Calculations on PtAl2 (Fm-3m) (using the PtIn2 cell parameters) with RPBE yield a wavenumber of the lowest-lying optical phonon at the Brillouin zone centre (negative if imaginary) of 89.72 cm^-1. With Stillinger-Weber (force field), we obtain for ordered HgS0.5Te0.5 (P3m1) (using the Cd2STe cell parameters) a wavenumber of the lowest-lying optical phonon at the Brillouin zone centre (negative if imaginary) of 45.12 cm^-1.